Crystal, Symmetry, Case, Theory, Remark, Result
monoclinic hafnium oxide, -, Fᵢ–Sn_Hf complex, hybrid DFT (HSE06), Sn_Hf–F_i(+1) can rearrange into a lower defect; Sn_Hf–F_i(+1) is lower with its parts further apart; Sn_Hf–F_i can rearrange into a lower defect, E(+/0) - E_VBM 0.60 eV; E_CBM - E(+/0) 5.08 eV
chekhovichite (Bi₂Te₂O₅(TeO₃)₂), -, "(001) face, terminated by O over half a layer of Te₄O₂ and O, from the bulk band edges", hybrid DFT (HSE06), -, conduction band minimum below the vacuum level 1.92 eV
Ba₄TiSb₄, "P4₂/nmc, tetragonal", Baᵢ, r²SCAN+rVV10 with HSE06 band edges, further charges may be stable, number of unpaired spins in charge state +2 0.00; number of unpaired spins in charge state +1 1
Sn3GeO8, Immm, "(011) surface, ending in 2 O over SnGe, from the bulk band edges", hybrid DFT (HSE06), -, E_vac − E_VBM 9.18 eV
Sr₂BiInSe₅(100) surface, "Cmc2₁, orthorhombic", "terminated by Sr₂BiInSe₅ over Sr₂BiInSe₅, from the bulk band edges", hybrid DFT (HSE06), -, conduction band minimum below the vacuum level 3.43 eV
HfGeTe, "P4/nmm, tetragonal", "v_Hf⁰, Hf-rich limit", r²SCAN+rVV10, -, defect formation enthalpy ΔHf 3.77 eV
SrSi₇N₁₀(010) surface, "Pc, monoclinic", "terminated by N over Sr, 2 Si and 2 N, from the bulk band edges", hybrid DFT (HSE06), -, conduction band minimum below the vacuum level 0.62 eV
Sr₂Cr₃As₂O₂, "I4/mmm, tetragonal", Al in dilute solid solution, DFT (r2SCAN), it replaces Cr, solution energy at the solubility limit 0.59 eV; volume change of the host lattice -6.2 Å³ per solute atom